Simulation summary

According to r²SCAN-D4//ωB97X-D3(BJ), gaseous MnH(CO)⁻ (quartet, anion of: carbonylhydridomanganese) has an electronic energy of the sextet state with respect to the quartet state of -0.01 eV.